Calculated properties

Crystal & Space group & Functional & Remark & net spin moment [Bohr magnetons per atom] \\
\hline
NaP & P2$_1$/c & DFT-PBE & - & 0.00 \\
NaTlF$_4$ & P3 & DFT (r2SCAN) & - & 0.00 \\
KCu3Co4O12 & Im-3 & DFT (r2SCAN) & - & 0.10 \\
CsPF$_6$ & Fm-3m & r2SCAN0 & - & 0.00 \\
ZnThSnBr8 & I-4 & DFT (r2SCAN) & - & 0.00 \\
RbMn$_3$CrO$_8$ & R-3m & r2SCAN+rVV10 & - & 0.00 \\
RaRu2O6 & P-31m & DFT (r2SCAN) & - & 0.67 \\
RhAuCd$_2$ & Fm-3m & DFT (r2SCAN) & - & 0.00 \\
Ti$_2$Ni$_3$Sn$_2$ & R3m & DFT-PBE & - & 0.00 \\
LaNiAc$_2$O$_6$ & P2/m & DFT (r2SCAN) & the magnetic order is undecided & 0.10 \\
L21 DyAg₂In & - & DFT-PBE & 4f moments left out & 0.00 \\
SrZn$_2$Al$_2$ & I4/mmm & DFT (r2SCAN) & - & 0.00 \\